Computed values

## a-Si$_3$N$_4$ slab terminated by NH$_2$ (4.3 nm⁻²) and NH (4.3 nm⁻²), reaction [C11H19O2]* + Ru(EtCp)2 → EtCp* + [C11H19O2]Ru(EtCp) (Ru(EtCp)2 = bis(ethylcyclopentadienyl)ruthenium) at a full inhibitor layer of 2,2,6,6-tetramethyl-3,5-heptanedione (enol) (bound by Hthd + NH2* → C11H19O2* + NH3; 1.7 per nm²), simulation cell cross-section 1.16 nm²
HSE06-D3(BJ)//r²SCAN+rVV10 results
remark: not checked against measurements; from a constrained structure, not a true saddle; its edge-sharing tetrahedra may be unusually reactive; one patch of a glass that a learned potential made; the slab has a lower form
E$_{TS}$ − E(separated reactants): 10.16 eV
E$_a$ from the adsorbed state: 10.97 eV

## glassy SiO$_2$, reaction Si-O + H2 → Si-H + H-O of one molecule with one Si-O bond, single typical site: bond length 1.63 Å, Si under attack with 4 O neighbors, departing O with 2 Si neighbors and a bond angle of 128°
r²SCAN+rVV10 results
remark: barely checked against measurements; a learned potential made the glass; probably about 0.2 eV too low, to judge by coupled cluster on molecules
energy of the transition state with respect to the separated reactants (free molecule and glass): 2.51 eV
activation energy E$_a$ from the lowest-energy pre-reaction state at the bond: 2.65 eV